compound	symmetry	case	method	theoretical smallest direct gap [eV]
InAcF$_{6}$	R$\bar{3}$m	at 8 GPa	optB86b-vdW	5.169